PBE0-D3(BJ) predicts that the gas-phase reaction CrCl → Cr + Cl has a Cr-Cl internuclear distance to the outgoing ligand in the undissociated reactant of 2.191 Å, a total Wiberg-Mayer bond order to the dissociating ligand of 0.73, a relaxed force constant of the dissociating bond of 199 N/m, a Σq_Bader over the atoms of the leaving ligand, reactant state of -0.69 e and a non-ZPE-corrected dissociation energy to fragments in their unrelaxed geometries of 371 kJ mol⁻¹.